low-density non-crystalline InGaZnO4 (mass density 4.75 g/cm³), O atom (bonded to 2 In and 1 Ga at 1.82 to 2.13 Å), sample 2, generated by quenching, no defect introduced / r2SCAN with semicore states (remark: such values missed their lab check; a learned potential made the glass) / quadrupole coupling C_Q of ¹⁷O 4.56 MHz